Formula, System, Theory, Result
homogeneous gas reaction in which GaHF2 and AlH3 swap ligands to yield GaH2F and AlH2F, -, ωB97X-D3(BJ), "Ga–H internuclear separation for the new bond in the first-listed product 1.55 Å; Ga-H Mayer BO (bond formed, product 1) 0.96; first product's Hirshfeld charge on gallium 0.54 e; length of the newly formed Al–F bond in the second product 1.66 Å; Mayer bond index for the Al-F bond formed in the second product 1.08; Hirshfeld charge on Al in the second product 0.61 e"
gaseous GaH2(hmds)⁺, "doublet, cation of: (bis(trimethylsilyl)amido)dihydridogallium", ωB97X-D3(BJ), Ga–H distance (center to ligand) 1.545 Å; gallium–nitrogen distance 1.934 Å; bond angle ∠(H–Ga–H) 136 deg; H–Ga–N interatomic angle 112 deg